Simulation summary

crystal & symmetry & system & method & surface energy [J/m^2] \\
\hline
Zn2SnON2 & I-4m2 & (101) surface & r²SCAN & 1.60 \\
hexagonal VS (10$\bar{1}$2) & P6$_3$/mmc & - & r²SCAN & 1.22 \\
tetragonal HfZrCu (1 0 0) & P4/nmm & - & r²SCAN & 2.12 \\
Zn4BeS5 & I-4m2 & (100) surface & r²SCAN & 0.55 \\